Computed values

Task: estimate the rev-vdW-DF2 result for Ga2B2N3As (R3m).
Answer: density of states within about 0.2 eV of the Fermi level 0.160 states/eV per atom

Q: What does LAK give for PdNiInSb (P4mm)?
A: The density of states within about 0.2 eV of the Fermi level is 0.382 states/eV per atom and the mean Fermi velocity is 5.770 10⁵ m/s.